{"formula": "RbAgC2", "sg": "P4/mmm", "xc": "r²SCAN", "Vzz(Rb) [×10²¹ V/m²]": 9.48, "(Vxx − Vyy)/Vzz at the Rb site": 0.00, "absolute value of the nuclear quadrupole coupling constant of rubidium [MHz]": 30.6, "highest Rb NQR frequency [MHz]": 15.3, "Vzz(Ag) [×10²¹ V/m²]": -39.0, "(Vxx − Vyy)/Vzz at the Ag site": 0.00}
{"formula": "C18H16O4S2", "sg": "P-1", "xc": "r2SCAN+rVV10", "shear modulus μ [GPa]": 6.0, "Young's modulus E [GPa]": 15.8, "Poisson coefficient": 0.31, "theoretical density [g/cm^3]": 1.61, "bulk modulus [GPa]": 12.9, "universal elastic anisotropy index": 3.8}
{"formula": "Ru2Rh4Pt3", "sg": "C2/m", "xc": "r²SCAN", "cell volume per atom [A^3/atom]": 14}
{"formula": "K3TiV2O8", "sg": "C2/m", "xc": "r2SCAN+U", "effective mass of electrons along the crystallographic b axis [m_0]": 0.83, "electron effective mass at 6° from the normal to the bc plane [m_0]": 1.9, "me* at 6° from c [m_0]": 3.9}
{"formula": "La3FeSiS7", "sg": "P6_3", "xc": "r²SCAN", "B/G ratio": 2.27, "speed of sound (longitudinal) [km/s]": 4.82, "transverse sound velocity [km/s]": 2.54, "vm [km/s]": 2.84, "Debye temperature (ΘD) [K]": 300, "minimum lattice thermal conductivity [W/m-K]": 0.69}
{"formula": "TaNbO2N2", "sg": "C2/m", "xc": "r2SCAN shifted to the HSE06 gap", "photon energy at which the direct absorption coefficient reaches 1 μm⁻¹ [eV]": 3.21, "calculated absorption edge offset above Eg [eV]": 0.16, "photon energy at which the direct absorption coefficient reaches 10 μm⁻¹ [eV]": 3.33, "α_direct at λ = 589 nm [per μm]": 0.00, "limiting efficiency of a 0.5-micrometre-thick solar cell based on the direct absorption spectrum [%]": 2.8}
{"formula": "Nb2WFe5B2", "sg": "P4/mbm", "xc": "r²SCAN", "orbital-resolved DOS at EF for Nb 4d (eV⁻¹ per Nb atom)": 0.58, "orbital-resolved DOS at EF for W 5d (eV⁻¹ per W atom)": 0.37, "orbital-resolved DOS at EF for Fe 3d (eV⁻¹ per Fe atom)": 0.54, "orbital-resolved DOS at EF for B 2p (eV⁻¹ per B atom)": 0.14}
{"formula": "PtAu5", "sg": "Cmmm", "xc": "r²SCAN", "volume-specific absorption cross-section σ_abs/V of a small sphere in H₂O (400–700 nm) [μm²/μm³]": 24, "volume-specific absorption cross-section σ_abs/V of a small sphere in H₂O (700–1350 nm) [μm²/μm³]": 4.4}
{"formula": "Rb8ZrMo6O24", "sg": "C2/m", "xc": "r²SCAN", "electron effective mass at 8° from the normal to the bc plane [m_0]": 3.1, "me* at 8° from c [m_0]": 15, "effective mass of electrons along the crystallographic b axis [m_0]": 47}
{"formula": "IrGe", "sg": "Pnma", "xc": "r²SCAN", "average interband contribution to Im(ε) in the 800–2500 nm range": 12}
{"formula": "C15H14ClCuN3O6", "sg": "P-1", "xc": "r2SCAN+rVV10", "C 2p orbital occupancy per atom": 2.7, "occupied C 2p band center relative to the valence band maximum [eV]": -5.04, "O 2p orbital occupancy per atom": 4.6, "occupied O 2p band center relative to the valence band maximum [eV]": -3.95, "Cl 3p orbital occupancy per atom": 5.1, "occupied Cl 3p band center relative to the valence band maximum [eV]": -3.35}
{"formula": "KYCuS3", "sg": "P2_1/m", "xc": "r2SCAN+rVV10", "volume-specific absorption cross-section σ_abs/V of a small sphere in H₂O (400–700 nm) [μm²/μm³]": 4.0, "volume-specific absorption cross-section σ_abs/V of a small sphere in H₂O (700–1350 nm) [μm²/μm³]": 8.0}
{"formula": "La2Au3Sn6", "sg": "I4mm", "xc": "r²SCAN", "interband imaginary permittivity ε″ at 0.5 eV": 100, "interband imaginary permittivity ε″ at 0.75 eV": 54, "interband imaginary permittivity ε″ at 1 eV": 42, "interband imaginary permittivity ε″ at 1.25 eV": 27, "interband imaginary permittivity ε″ at 1.5 eV": 26, "interband imaginary permittivity ε″ at 2 eV": 22}
{"formula": "V2OF5", "sg": "P1", "xc": "r2SCAN+U", "V 3d orbital occupancy per atom": 2.9, "occupied V 3d band center relative to the valence band maximum [eV]": -3.22, "O 2p orbital occupancy per atom": 4.6, "occupied O 2p band center relative to the valence band maximum [eV]": -3.93, "F 2p orbital occupancy per atom": 5.6, "occupied F 2p band center relative to the valence band maximum [eV]": -5.06}
{"formula": "Au2InSb", "sg": "P-6m2", "case": "121Sb Mössbauer spectrum", "xc": "r²SCAN", "isomer shift at Sb nuclei (InSb standard) [mm/s]": -1.85, "eQV_zz(Sb) [mm/s]": 1.61, "Vzz(Sb) [×10²¹ V/m²]": -3.66, "(Vxx − Vyy)/Vzz at the Sb site": 0.00}
{"formula": "MgMn2SnO6", "sg": "R3", "xc": "r2SCAN+U", "B0 [GPa]": 170}